Computed values

Compound & Symmetry & Case & Theory & Remark & Result \\
\hline
tetragonal ZnCo₄(1 0 1) slab & No. 87 & thickness t = 8.9 Å & HISS & doubtful: the cells may be in different spin or electronic states, so their differences needn't come from the stated change & density of states within about 0.2 eV of the Fermi level 0.143 states/eV per atom; spin polarisation near the Fermi level 85.22 %; largest spin moment on one atom 2.183 μB \\
tetragonal Zn₅Ag₂Ni(1 0 0) slab & No. 139 & thickness t = 4.0 Å & GAM & - & density of states within about 0.2 eV of the Fermi level 0.442 states/eV per atom \\
HfPt2Au & P4/mmm & - & OFR2 & - & density of states within about 0.2 eV of the Fermi level 0.270 states/eV per atom; mean Fermi velocity 7.395 10⁵ m/s \\
Zr2InAl & Pmmm & (110) surface, 10.0 Å film & HSE03 & - & density of states within about 0.2 eV of the Fermi level 0.704 states/eV per atom \\
orthorhombic Ga₆NiCo₅(0 1 0) slab & No. 65 & thickness t = 18.1 Å & HSE06 & - & density of states within about 0.2 eV of the Fermi level 0.191 states/eV per atom; spin polarisation near the Fermi level 24.41 %; largest spin moment on one atom 1.760 μB \\
orthorhombic TiNi(1 0 0) slab & No. 62 & thickness t = 10.2 Å & OFR2 & - & density of states within about 0.2 eV of the Fermi level 1.003 states/eV per atom \\
monoclinic Cr₂CoTe₄(0 0 1) slab & No. 12 & thickness t = 11.6 Å & r2SCAN+rVV10 & - & density of states within about 0.2 eV of the Fermi level 0.510 states/eV per atom; spin polarisation near the Fermi level 46.15 %; largest spin moment on one atom 3.537 μB \\
monoclinic Ti₂Zr₂Hf₃N₇(0 0 1) slab & No. 12 & thickness t = 13.9 Å & PBEsol & - & density of states within about 0.2 eV of the Fermi level 0.414 states/eV per atom \\
BaMgAu2 & - & (11-20) film, about 14 Å thick (on the ordered crystal's own axes), with Cu for the outermost Au & PBEsol & - & density of states within about 0.2 eV of the Fermi level 0.543 states/eV per atom \\
cubic Ni₃Rh(1 1 1) slab & No. 221 & thickness t = 6.2 Å & HSE06 & - & density of states within about 0.2 eV of the Fermi level 0.243 states/eV per atom; spin polarisation near the Fermi level -14.83 %; largest spin moment on one atom 1.142 μB \\
tetragonal GaRhSr(1 0 1) slab & No. 129 & thickness t = 15.0 Å & r2SCAN+SOC & - & density of states within about 0.2 eV of the Fermi level 0.514 states/eV per atom \\
orthorhombic InY₃S(1 0 0) slab & No. 63 & thickness t = 3.9 Å & r²SCAN & - & density of states within about 0.2 eV of the Fermi level 1.011 states/eV per atom \\
hexagonal PdEuP(112̄0) slab & No. 194 & thickness t = 8.2 Å & HSE06 & doubtful: the cells may be in different spin or electronic states, so their differences needn't come from the stated change & density of states within about 0.2 eV of the Fermi level 0.550 states/eV per atom; spin polarisation near the Fermi level 35.61 % \\
tetragonal LaMg₄Ba₃(1 1 0) slab & No. 123 & thickness t = 11.7 Å & HSEsol & - & density of states within about 0.2 eV of the Fermi level 0.972 states/eV per atom \\
tetragonal Au₄ScCa(1 1 0) slab & No. 123 & thickness t = 10.1 Å & WC & - & density of states within about 0.2 eV of the Fermi level 0.557 states/eV per atom \\
trigonal Ni₅Pt(101̄0) slab & No. 164 & thickness t = 8.9 Å & r²SCAN & - & density of states within about 0.2 eV of the Fermi level 1.004 states/eV per atom; spin polarisation near the Fermi level -66.66 %; largest spin moment on one atom 1.025 μB \\
Ti3FeRh2 & P4/mmm & (110) surface, 6.2 Å film & rMS-RPBEl & doubtful & density of states within about 0.2 eV of the Fermi level 0.844 states/eV per atom \\
tetragonal AlTa₂(0 0 1) slab & No. 141 & thickness t = 12.9 Å & r2SCAN+SOC & - & density of states within about 0.2 eV of the Fermi level 0.548 states/eV per atom \\
tetragonal Ru₂LaGe₂(1 0 0) slab & No. 139 & thickness t = 8.5 Å & HSE12s & - & density of states within about 0.2 eV of the Fermi level 0.678 states/eV per atom \\
hexagonal Zn₂IrY₃Mg₃ & No. 189 & - & r²SCAN & - & density of states within about 0.2 eV of the Fermi level 1.047 states/eV per atom \\
tetragonal Al₂AuPtLa & No. 129 & - & HSE06 & - & density of states within about 0.2 eV of the Fermi level 0.503 states/eV per atom \\
Th₂Ge & - & thin film exposing the (101) face, film thickness ~12 Å & SG4 & - & density of states within about 0.2 eV of the Fermi level 1.011 states/eV per atom \\
Al₃CuRu₂ & - & thin film exposing the (010) face, thickness ≈ 12 Å, indexed as {110} in the underlying cubic cell, Co substituted for the outermost Ru & rMS-RPBEl & - & density of states within about 0.2 eV of the Fermi level 0.398 states/eV per atom; spin polarisation near the Fermi level -19.82 %; largest spin moment on one atom 1.125 μB \\
tetragonal AlPt₂Mg & No. 139 & - & LDA & - & density of states within about 0.2 eV of the Fermi level 0.267 states/eV per atom; mean Fermi velocity 9.085 10⁵ m/s \\